DFT results

When methoxo(methyl)bis(methylcyclopentadienyl)hafnium adsorbed on surface-chlorinated (-111)-oriented monoclinic HfO₂ carrying 2.3 terminally bound and 6.9 bridge-bonded Cl per nm² (1.31 nm² surface unit cell) is calculated with optB88-vdW//r2SCAN+rVV10 (remark: not checked against measurements; includes the strain of a crowded layer), the energy change on adsorption of the intact molecule (negative if bound) is -0.95 eV.
When the reaction HfCl4 → HfCl3* + Cl* at a full inhibitor layer of butyltrihydroxysilane (bound by Si(nBu)(OH)3 → SiC4H11O3* + ½ H2; 5.1 per nm²) on bare ruthenium(0001) (10 Pa gas pressure, 1.57 nm² cell) is calculated with transition-state theory on r2SCAN+rVV10 (remark: not checked against measurements; from a constrained structure, not a true saddle; the inhibitors move aside, over an unknown barrier; the top may be a constrained point on the way into the layer; the top of the way in, as none of the reaction's own was located; with estimated vibrations), the Arrhenius activation energy for reaction from the adsorbed state (250 °C) is 0.56 eV, the log10 of the pre-exponential factor for the reaction from the adsorbed state in s⁻¹ at 250 °C is 12.4, the log10(k/s⁻¹) from the adsorbed state at 250 °C is 7.0, the log kb (base 10, backward reaction, s⁻¹) at 250 °C is 3.9 and the log₁₀ of the forward reaction rate per surface site (s⁻¹) at 250 °C, back reaction ignored is -3.0.
We ran r2SCAN+rVV10 on the reaction O-H* + MoOCl4 → O-MoOCl3* + HCl on Si(100)-2×1 fully covered by H–Si–Si–OH dimers with the same orientation along the row (1.18 nm² surface unit cell) (remark: other bonds change too) and found that its product-state length of the newly formed Mo–O bond is 1.89 angstrom.
When tricarbonyl(trimethylenemethane)ruthenium adsorbed on clean NiAl(110) surface (10 Pa gas pressure, 0.92 nm² cell) is calculated with transition-state theory on r2SCAN+rVV10 (remark: not checked against measurements; the adsorbed molecule has a nearly broken bond), the log₁₀ of the equilibrium fractional surface coverage of the undissociated molecule at 250 °C, reactions excluded is 0.0.
When HfCl4 adsorbed on a full inhibitor layer of pyridine (bound by pyridine → C5H4N* + ½ H2; 5.2 per nm²) on bare cubic-phase TaN(100) with a distortion (1.54 nm² surface unit cell) is calculated with rev-vdW-DF2//r2SCAN+rVV10 (remark: not checked against measurements; its electronic state is in doubt; the ideal slab's distortion is peculiar to this cell; the reference layer relaxed to a lower form), the energy change on adsorption of the intact molecule (negative if bound) is -0.34 eV.
When the reaction O-[C5H13O2Si]* + MoO2Cl2 → O-MoOCl2(O[C5H13O2Si])* at a full inhibitor layer of trimethoxy(propyl)silane (bound by Si(nPr)(OMe)3 + H* → SiC5H13O2* + CH4O; 2.0 per nm²), less one molecule per cell, on amorphous WO₃ with 4.1 OH/nm² (model of the native oxide on W) (1.46 nm² surface unit cell) is calculated with rev-vdW-DF2//r2SCAN+rVV10 (remark: not checked against measurements; one patch of a glass that a learned potential made), the adsorbed-product state energy with respect to the isolated reactants is -0.03 eV.
We ran rev-vdW-DF2//r2SCAN+rVV10 on the reaction MoO2(acac)* + H2 → (MoO2(acac)·H2)* (with its H-H bond parted) on hydroxylated monoclinic ZrO2(-111), with 4.5 bridging OH per nm², carrying the product of O-H* + MoO2(acac)2 → O-MoO2(acac)* + Hacac (1.33 nm² surface unit cell) (remark: not checked against measurements; a lower path may exist) and found that its reaction barrier from the adsorbed state is 1.82 eV and its transition-state energy referenced to the reactants at infinite separation is 1.68 eV.
When the reaction N-H* + Hf(NMe2)4 → N-Hf(NMe2)3* + HNMe2 (Hf(NMe2)4 = tetrakis(dimethylamido)hafnium) at a full inhibitor layer of pinacolborane (bound by HBpin + H* → BC6H12O2* + H2; 1.7 per nm²) on non-crystalline Si₃N₄ with 4.3 surface NH₂ and 4.3 surface NH per square nanometer (1.16 nm² surface unit cell) is calculated with HSE06-D3(BJ)//r2SCAN+rVV10 (remark: not checked against measurements; its edge-sharing tetrahedra may be unusually reactive; one patch of a glass that a learned potential made; the slab has a lower form), the transition-state energy referenced to the reactants at infinite separation is 0.56 eV, the reaction barrier from the adsorbed state is 1.45 eV, the change in transition-state energy due to the inhibitor (inhibited − uninhibited, most favorable site on each) is 1.49 eV, the adsorbed-product state energy with respect to the isolated reactants is 0.46 eV and the reaction energy to the fully separated products, referenced to the separated reactants is 0.96 eV.
When the reaction O-H* + Ru(PhEt)(Et-chd) → O-Ru(Et-chd)(PhEt·H)* (Ru(PhEt)(Et-chd) = (1-ethyl-1,4-cyclohexadiene)(ethylbenzene)ruthenium) on hydroxylated α-cristobalite SiO₂(101) (4.9 single silanols/nm²) (1.63 nm² surface unit cell) is calculated with optB88-vdW//r2SCAN+rVV10 (remark: not checked against measurements), the reaction energy from the separated reactants to the adsorbed products, with the surface annealed is -0.55 eV.
We ran optB88-vdW//r2SCAN+rVV10 on the reaction Ru(EtCp)(dmpd) → Ru(EtCp)* + dmpd* (Ru(EtCp)(dmpd) = (2,4-dimethylpentadienyl)(ethylcyclopentadienyl)ruthenium) on clean (001) surface of C54-type TiSi₂ (1.57 nm² surface unit cell) (remark: not checked against measurements; the slab has a lower form) and found that its adsorbed-product state energy with respect to the isolated reactants is -3.34 eV.
We ran transition-state theory on optB88-vdW//r2SCAN+rVV10 on the reaction [C6H5S]* + Ru(tmm)(CO)3 → [C6H5S]Ru(tmm)(CO)2* + CO (Ru(tmm)(CO)3 = tricarbonyl(trimethylenemethane)ruthenium) at a full inhibitor layer of benzenethiol (bound by PhSH → C6H5S* + ½ H2; 5.4 per nm²), less one molecule per cell, on bare Cu(111) (1.48 nm² cell, gas at 10 Pa) (remark: not checked against measurements; a lower path may exist; from a constrained structure, not a true saddle; with estimated vibrations) and found that its log10(k/s⁻¹) from the adsorbed state at 250 °C is -33.0.
When tricarbonyl(trimethylenemethane)ruthenium adsorbed on bare rhodium(111) (0.99 nm² surface unit cell) is calculated with optB88-vdW//r2SCAN+rVV10 (remark: not checked against measurements; its electronic state is in doubt; r2SCAN+rVV10's magnetism here may be an artefact), the energy change on adsorption of the intact molecule (negative if bound) is -2.80 eV.
When the reaction O-H* + Ru(EtCp)2 → O-Ru(EtCp)* + EtCpH (Ru(EtCp)2 = bis(ethylcyclopentadienyl)ruthenium) at a full inhibitor layer of 3-hexyne (bound by hexyne + H* → C6H11*; 3.1 per nm²) on TiN(111) surface with a full O monolayer at bulk-continuation N sites, one in three O present as O-H (10 Pa gas pressure, 1.62 nm² cell) is calculated with transition-state theory on optB88-vdW//r2SCAN+rVV10 (remark: not checked against measurements; from a constrained structure, not a true saddle; with estimated vibrations), the Arrhenius activation energy for reaction from the adsorbed state (250 °C) is 5.15 eV, the log10(k/s⁻¹) from the adsorbed state at 250 °C is -36.1 and the log10 of the reaction probability per surface collision at 250 °C is -47.5.
We ran transition-state theory on r2SCAN+rVV10 on the reaction MoCl5 → MoCl4* + Cl* on bare CoSi2(111), ending in a Si-Co-Si trilayer (1.10 nm² cell, gas at 10 Pa) (remark: this method missed its lab check on sticking probabilities; a lower, reacted state exists; the product can fall back, so it assumes a further step that takes 1 s) and found that its lg(r_net / s⁻¹) per site, competing pathways excluded, T = 150 °C is 2.0, its lg(r_net / s⁻¹) per site, competing pathways excluded, T = 250 °C is 1.6, its lg(r_net / s⁻¹) per site, competing pathways excluded, T = 350 °C is 1.4 and its lg(r_net / s⁻¹) per site, competing pathways excluded, T = 450 °C is 1.2.
We ran r2SCAN+rVV10 on the reaction O-H* + Ru(EtCp)2 → O-Ru(EtCp)* + EtCpH (Ru(EtCp)2 = bis(ethylcyclopentadienyl)ruthenium) at a full inhibitor layer of 3-hexyne (bound by hexyne + H* → C6H11*; 2.7 per nm²), less one molecule per cell, on amorphous MoO₃ slab with a surface OH density of 4.1 per nm², modeling the native oxide on molybdenum (1.46 nm² surface unit cell) (remark: not checked against measurements; an unconfirmed saddle; one patch of a glass that a learned potential made) and found that its transition-state energy referenced to the reactants at infinite separation is 1.26 eV, its reaction barrier from the adsorbed state is 2.06 eV and its change in transition-state energy due to the inhibitor (inhibited − uninhibited, most favorable site on each) is 1.39 eV.
We ran transition-state theory on r2SCAN+rVV10 on the reaction Hf(NMe2)4 → C8H23HfN4* + H* (by C-H scission; Hf(NMe2)4 = tetrakis(dimethylamido)hafnium) at a full inhibitor layer of pentanenitrile (bound by BuCN → C5H8N* + ½ H2; 2.7 per nm²) on bare tungsten(110) (10 Pa gas pressure, 1.48 nm² cell) (remark: not checked against measurements; a product has no bond to the surface, and might desorb; with estimated vibrations) and found that its log kb (base 10, backward reaction, s⁻¹) at 250 °C is 10.3.
When the reaction Ru(dmpd)* + H2 → RuH* + Hdmpd on AlN(0001), with NH2 on three in four of the top Al atoms and NH3 on the rest, carrying the product of N-H* + Ru(dmpd)2 → N-Ru(dmpd)* + Hdmpd (1.00 nm² cell) is calculated with r2SCAN+rVV10 (remark: not checked against measurements; the polar slab has an unscreened field; the precursor's own reaction is doubtful; the reference surface relaxed to a lower form), the adsorbed-product state energy with respect to the isolated reactants is 0.42 eV.
We ran optB88-vdW//r2SCAN+rVV10 on the reaction O-H* + HfCp(OMe)3 → O-Hf(OMe)3* + CpH (HfCp(OMe)3 = (cyclopentadienyl)trimethoxohafnium) on disordered RuO₂/Ru(0001) with 3.8 OH nm⁻², a stand-in for ruthenium's native oxide (1.57 nm² surface unit cell) (remark: not checked against measurements; its electronic state is in doubt; one patch of a glass that a learned potential made; other bonds change too) and found that its reaction energy to the fully separated products, referenced to the separated reactants is -0.25 eV and its desorption energy E_des of the gas-phase product is 0.92 eV.
We ran HSE06-D3(BJ)//r2SCAN+rVV10 on the reaction O-H* + SiCl4 → O-SiCl3* + HCl on a-Al₂O₃ with a surface OH coverage of 7.2 per nm² (1.11 nm² surface unit cell) (remark: r2SCAN+rVV10 missed its lab check on barriers; a lower path may exist; an adduct forms first, over the path's highest saddle; one patch of a glass that a learned potential made; other bonds change too; the slab has a lower form) and found that its transition-state energy (relative to the separated reactants, after an earlier step) is -0.85 eV.
When dicarbonyl(cyclopentadienyl)cobalt adsorbed on bare molybdenum(110) (10 Pa gas pressure, 1.12 nm² cell) is calculated with transition-state theory on optB88-vdW//r2SCAN+rVV10 (remark: not checked against measurements; a structure isn't fully relaxed; the adsorbed molecule has a nearly broken bond), the log₁₀ of the equilibrium fractional surface coverage of the undissociated molecule at 250 °C, reactions excluded is 0.0.
We ran optB88-vdW//r2SCAN+rVV10 on H2 adsorbed on amorphous TiO2 with 4.1 OH per nm², carrying the product of O-H* + Mo(PhEt)2 → O-Mo(PhEt)(PhEt·H)* (1.46 nm² cell) (remark: not checked against measurements; one patch of a glass that a learned potential made; the precursor's own reaction is doubtful) and found that its energy change on adsorption of the intact molecule (negative if bound) is -0.12 eV.
We ran HSE06-D3(BJ)//r2SCAN+rVV10 on the reaction [C6H6N]* + MoCl5 → Cl* + [C6H6N]MoCl4 at a full inhibitor layer of aniline (bound by aniline + OH* → C6H6N* + H2O; 3.3 per nm²) on hydroxyl-covered hexagonal La₂O₃(0001) (OH coverage 10.0 nm⁻²) (1.20 nm² surface unit cell) (remark: not checked against measurements; other bonds change too; the slab has a lower form; the surface has many forms, and lower ones may exist) and found that its reaction energy to the fully separated products, referenced to the separated reactants is -1.92 eV.
When the reaction [C4H9S]* + Ru(EtCp)2 → EtCp* + [C4H9S]Ru(EtCp) (Ru(EtCp)2 = bis(ethylcyclopentadienyl)ruthenium) at a full inhibitor layer of butanethiol (bound by BuSH + OH* → C4H9S* + H2O; 5.5 per nm²), less one molecule per cell, on OH-terminated wurtzite ZnO(0001) with a bridging hydroxyl density of 5.6 nm⁻² (1.44 nm² surface unit cell) is calculated with optB88-vdW//r2SCAN+rVV10 (remark: not checked against measurements; from a constrained structure, not a true saddle; the polar slab has an unscreened field), the transition-state energy referenced to the reactants at infinite separation is 4.77 eV and the reaction barrier from the adsorbed state is 5.55 eV.
When the reaction C6H17N2Si* → CH2* + C5H15N2Si* at a full inhibitor layer of bis(dimethylamino)dimethylsilane (bound by SiMe2(NMe2)2 → SiC6H17N2* + ½ H2; 1.2 per nm²) on bare platinum(111) (1.67 nm² surface unit cell) is calculated with transition-state theory on optB88-vdW//r2SCAN+rVV10 (remark: r2SCAN+rVV10 missed its lab check on layers' densities and losses; with estimated vibrations), the forward Arrhenius activation energy at 250 °C is 1.27 eV, the 250 °C rate constant in the forward direction, as log10(k/s⁻¹) is 1.3 and the log₁₀ of the forward reaction rate per surface site (s⁻¹) at 250 °C, back reaction ignored is 1.3.